MgCu₄ZnGa₂ [P4/mmm, #123] was studied in r2SCAN meta-GGA, where its plasma frequency equals 7.89 eV, its √⟨v_F²⟩ equals 12.9 ×10⁵ m/s, its figure of merit ρ0λ equals 10.4 ×10⁻¹⁶ Ω m², its ħω_p,min equals 7.44 eV, its maximum plasma frequency equals 8.11 eV and its resistivity × MFP along the best axis equals 9.82 ×10⁻¹⁶ Ω m².
Within r2SCAN + SOC, Cs4PCl [R-3m] is found to have a spin-splitting energy ΔE (VB) of 0.00 meV, a linear spin-splitting coefficient for holes of 0.00 eV Å, a conduction-band spin splitting of 0.00 meV and a conduction-band spin-splitting coefficient α of 0.00 eV Å.